Calculations on Li2Cu5Si4O14 (space group P-1) with DFT-HSE06 yield a maximum on-site magnetic moment of 0.77 Bohr magnetons, a magnetic polarization J of 0.00 T and an energy change from FM to the most stable non-FM ordering of -4 meV per magnetic atom.

Calculations on Li2MgHfO4 (space group I-4m2) with DFT-r2SCAN yield a formation enthalpy of -2.98 eV per atom.

With DFT-r2SCAN, we obtain for NaAgGa2O4 (space group P-3m1) a density of 6.26 g/cm^3, an energy relative to competing phases of 7 meV atom⁻¹ and a cohesive energy (E_coh) of 4.36 eV per atom.

With revTPSS, we obtain for Zr3Si2 (space group P4/mbm) a volume of 18.4 A^3/atom.

Calculations on NiPd (space group R-3m) with DFT-r2SCAN yield a volume of 13.1 A^3/atom.

With DFT-r2SCAN, we obtain for FeSbTe (space group P21/c) a volume of 21.4 A^3/atom.

With r2SCAN+rVV10, we obtain for the (11-20) facet of strontium arsenate (Sr3(AsO4)2) (space group R-3m) an E_surf of 0.96 J/m².

With DFT-r2SCAN, we obtain for DyUN2 (space group R-3m) (remark: 4f moments left out) a net magnetization of 0.00 μB/atom.

With DFT-r2SCAN, we obtain for Cu2AlBO4 (space group I-4) a volume of 9.4 A^3/atom.

Calculations on painite (CaAl9ZrO15(BO3)) with DFT-r2SCAN yield a formation enthalpy of -3.33 eV per atom.

With r2SCAN+rVV10, we obtain for CaIrF6 (space group R-3) a volume of 14.1 A^3/atom.

With DFT-HSE06, we obtain for Cu2HgGeSe3S (space group Cm) a calculated band gap of 0.65 eV.

With DFT-HSE06, we obtain for gamma-Fe2SiO4 (space group Fd-3m) a calculated band gap of 3.10 eV.

With DFT-r2SCAN, we obtain for a La3YO6(21-34) slab (space group R-3) an ionization potential of 4.26 eV.

Calculations on a MgGa(110) slab (space group I4_1/a) with DFT-PBEsol yield an E_surf of 0.75 J/m².

Calculations on a D0a Cu3Al(021) slab with DFT-r2SCAN yield a vacuum work function of 4.71 eV.

With DFT-r2SCAN, we obtain for a CuAu-ordered GaSb0.5As0.5(113) slab an E_surf of 0.66 J/m².

With DFT-r2SCAN, we obtain for CoZn3 (space group P6_3/mmc) a formation enthalpy of -0.01 eV per atom.

Calculations on Mn5Fe (space group Cmmm) with PBEsol+DMFT at 600 K with a fixed double counting yield a magnetic-ion share of the DMFT DOS at the gap edge where that share is smaller (0 if gapless or if a wide band sets the gap) of 0.00 % and a DMFT lasting moment m averaged over the Mn sites of 3.13 Bohr magnetons.

Calculations on the (110) surface of AlSb (space group F-43m) with r2SCAN+rVV10 yield an E_surf of 0.77 J/m².

Calculations on the (01-12) surface of KSrBr3 (space group R-3) with r2SCAN+rVV10 yield an E_surf of 0.24 J/m².

With DFT-r2SCAN, we obtain for Zn2VO4 (space group P4_122) (remark: the magnetic order is undecided) a net magnetization of 0.14 μB/atom.

Calculations on Sr2Zn3Si (space group Fmmm) with DFT-r2SCAN yield a net magnetization of 0.00 μB/atom.

With DFT-r2SCAN, we obtain for NaNi3O5 (space group Pnma) a formation enthalpy of -1.21 eV per atom.